Computed values

Calculations on MnP-type PdGe [Pnma] with r2SCAN yield a magnetic moment of 0.00 μB/atom. With r2SCAN+rVV10, we obtain for HgZn2Be2S5 [P21] a magnetic moment of 0.00 μB/atom. Calculations on orthorhombic GeV$_{2}$O$_{4}$(OH)$_{2}$ [Pnma] with r2SCAN+U yield a magnetic moment of 0.00 μB/atom. Calculations on monoclinic Sc$_{4}$TaC$_{4}$ [C2/m] with r2SCAN (remark: the magnetic order is undecided) yield a magnetic moment of 0.11 μB/atom. With r2SCAN+rVV10, we obtain for tetragonal Ag$_{2}$HgSiTe$_{4}$ [P-42m] a magnetic moment of 0.00 μB/atom. With r2SCAN, we obtain for hexagonal ZrFe$_{6}$Sn$_{6}$ [P6/mmm] a magnetic moment of 0.00 μB/atom. With PBEsol, we obtain for tetragonal Ba$_{3}$YIn$_{2}$O$_{4}$ [P-42m] a magnetic moment of 0.00 μB/atom. With r2SCAN, we obtain for trigonal BaGa$_{4}$O$_{7}$ [P-31c] a magnetic moment of 0.00 μB/atom. With r2SCAN, we obtain for monoclinic CuTiSe$_{2}$ [P2$_{1}$/m] a magnetic moment of 0.25 μB/atom. With r2SCAN, we obtain for cubic Pd$_{7}$Se$_{4}$ [P-43m] a magnetic moment of 0.00 μB/atom. With HSE06, we obtain for monoclinic BiP$_{9}$ [P2$_{1}$/c] a magnetic moment of 0.00 μB/atom. With HSE06, we obtain for Sr2Ca2Ru2O9 [P321] a magnetic moment of 0.00 μB/atom. With HSEsol, we obtain for monoclinic Sr$_{2}$CaMg$_{4}$Be$_{2}$N$_{6}$ [Cm] a magnetic moment of 0.00 μB/atom. With r2SCAN, we obtain for ThHfO4 [P2/c] a magnetic moment of 0.00 μB/atom. Calculations on Rb3As2Br9 [P-3m1] with r2SCAN+rVV10 yield a magnetic moment of 0.00 μB/atom. Calculations on Y2C2Te [C2/m] with r2SCAN+rVV10 yield a magnetic moment of 0.00 μB/atom.